Computed values

- a-InGaZnO4 obtained at a quenching rate of 270 K ps⁻¹, In atom (bonded to 6 O; 3.91 Å from the defect) at an O vacancy holding one H (charge -1; as H on metal; the missing O was bonded to 2 In, 1 Ga and 1 Zn; nearest metals Ga at 1.8 Å, Zn at 1.9 Å, In at 2.3 Å, In at 3.5 Å and In at 3.6 Å): r²SCAN (remark: such values missed their lab check, which had only other elements; a learned potential made the glass; metals trap two of the electrons, and in HSE06 such forms are almost never as stable as charge +1; includes a lasting rearrangement of the glass) ¹¹⁵In quadrupolar coupling constant C_Q -132 MHz, electric field gradient asymmetry parameter 0.77